Computed values

| Formula | Symmetry | System | Functional | Result |
|---|---|---|---|---|
| NaBa3Ta2O9 | P-3m1 | +1.8% shear, axes [1-100] and [11-20] | HSE06 | density of states N(E) averaged over approximately EF ± 0.4 eV 0.499 states/eV per atom; strain energy Es 0.796 meV/atom; shear stress τ 0.999 GPa |
| CuWS4 | P2/c | under 6 GPa pressure | HSE06 | density of states N(E) averaged over approximately EF ± 0.4 eV 0.369 states/eV per atom |